Q: What does r2SCAN+rVV10 give for La12CoNi9Ir2Al12 (Pm) (species: CH4)?
A: The energy liberated on incorporation of CH4 is 3.41 eV per molecule and the CH4 uptake by weight in the first reaction step is 1.0 %.